Calculated properties

Within PBE0-D3(BJ), the gas-phase reaction Mg(thd)2 + H2O → Mg(OH)(thd) + Hthd (thd: 2,2,6,6-tetramethyl-3,5-heptanedionato) (remark: not checked against measurements) is found to have a reaction enthalpy at 298 K of 136.9 kJ mol⁻¹ and a reaction entropy at 298 K and 1 bar of 68 J/(mol K).
Within hybrid DFT (HSE06), interstitial Al in cubic Y2O3 in Ia-3 is found to have a nearest-neighbor Al-O distance (charge state +3) of 1.75 Å, a nearest-neighbor Al-O distance (charge state +2) of 1.74 Å, a nearest-neighbor Al-O distance (charge state +1) of 1.84 Å, a nearest-neighbor Al-O distance (charge state 0) of 1.86 Å and a nearest-neighbor Al-O distance (charge state -1) of 1.81 Å.
the gas-phase dissociative ionization e⁻ + SiH3(OSiMe3) → SiH3⁺ + OSiMe3 + 2 e⁻ was studied in CCSD(T)//ωB97X-D3(BJ) (remark: not checked against measurements), where its thermochemical threshold at 0 K equals 13.66 eV.
Within HSE06//r²SCAN+rVV10, one Cu adatom on unpassivated Si(100) with buckled Si–Si dimers in a p(2×2) arrangement (remark: the same calculation in r2SCAN+rVV10 missed its lab check on barriers; the adatom is metastable, as it's lower once it enters or rearranges the surface; it may sink or react before it hops) is found to have a lowest-barrier direction's hop activation energy of 0.464 eV and a hopping diffusion barrier along the second easiest direction of 0.956 eV.
Sulfur on the carbon site (SC) in 4H-SiC in P63mc (4H polytype, charge 0, on the C site with 4 Si at 1.88 to 1.90 Å, atom: C with 4 Si at 1.84 to 1.90 Å, 3.2 Å from the defect) was studied in HSE06 ΔSCF on r²SCAN geometries (remark: such values missed their lab check), where its carbon 1s core-electron binding energy minus its value at the same site in the defect-free lattice equals 0.31 eV and its C 1s core-level shift with respect to the site-averaged pristine bulk value equals 0.29 eV.
Within BEEF-vdW on rescaled rev-vdW-DF2 geometries, F at a subsurface interstitial site of W(110) (F adlayer at 5.3 at./nm² (3 at./cell), most weakly held atom buried at its energetically preferred site 2.15–4.3 Å down, rest of the layer still on the surface) (remark: the same calculation in rev-vdW-DF2 missed its lab check on pure metals) is found to have a ΔE vs. F(ads) of 6.49 eV.
Within hybrid DFT (HSE06), a lithium–tungsten defect pair (LiZn–WIn) in InGaZnO4 in P2/m (cation-ordered cell, minimum-energy defect configuration for every charge state) (remark: not checked against measurements) is found to have a lowest of the three principal elastic dipole components, charge +2, Fermi level pinned to the VBM (positive = lattice dilation) of -8.3 eV, a middle eigenvalue of the elastic dipole tensor, charge state +2, EF at the valence band maximum (positive for lattice expansion) of 3.4 eV and a largest principal value of the elastic dipole tensor in charge state +2 with the Fermi level at the VBM (positive for lattice expansion) of 12.2 eV.
Within r²SCAN on HSE06 geometries, La on Zr's site in HfZrO4 in Pc (polar orthorhombic phase, Hf and Zr in alternate (001) planes, charge +1, spin 1, about C1 symmetry, nucleus: Hf with 7 O at 2.02 to 2.27 Å, 7.73 Å from the atom with the most spin) (remark: a lower, rearranged state exists; the defect's images may have set the spin's place) is found to have an atomic spin population (Voronoi partitioning) of 0.007 electrons.
orthorhombic Pca2₁ ZrO2 ((101) thin film under -3% biaxial strain) was studied in DFT (PBEsol) (remark: not checked against measurements), where its mean static k value at fixed strain equals 24.9, its static dielectric constant normal to the film at fixed strain equals 26.7, its tr(ε∞)/3 equals 5.54, its εa at fixed strain (static, long axis) equals 21.9, its static dielectric tensor component ε22 at constant strain equals 24.9 and its static dielectric tensor component ε33 at fixed strain, with 3 along the polar axis c equals 27.9.
Within rev-vdW-DF2, the reaction Co(iPr-dad)2* → Co(CH3CH(CH3)NCHCHNC(CH3)CH3)(iPr-dad)* + H* on Al/Co-terminated CoAl(110) (iPr-dad: 1,4-diisopropyl-1,4-diazabutadiene) (remark: this method missed its lab check; the program warned about an electronic state) is found to have a forward barrier Ea,fwd, referenced to the adsorbed reactant of 0.16 eV and a transition-state level on the energy profile, with the gas-phase reactant as zero of -1.92 eV.
Within HSE06//r²SCAN+rVV10, the removal of one surface atom as NH3(g) on rearranged form of amorphous Si3N4 with NH2 and NH, after adsorbing 0.9 HF per nm² (1.16 nm² cell) (remark: not checked against measurements; a rebuilt layer, which a real surface needn't reach; an upper bound; one patch of a glass that a learned potential made) is found to have an energy of removal at the most favourable site found, using surface ligands where any are needed of 3.11 eV.
hcp Ru (11-23)[1-100] symmetric tilt grain boundary containing Co (solute coverage of one atom per 0.83 nm²) was studied in DFT (r2SCAN) (remark: not checked against measurements; the host has moments that may be an artifact), where its surface binding energy of the solute relative to a substitutional site in bulk Ru, negative for binding, at the most stable site on either fracture surface equals -0.93 eV.